{"compound": "polar orthorhombic (Pca2_1) HfO2, Al on 3.12% of cation sites, Y on 3.12% of cation sites, compensating O vacancies on 1.56% of O sites", "system": "stress-free, Hf30AlYO63 SQS supercell, one configuration", "method": "r2SCAN+rVV10", "Z*(Al), mean [e]": 3.10, "Z*(Hf), mean [e]": 5.16, "Z*(Y), mean [e]": 3.96, "Z*(O), mean [e]": -2.57}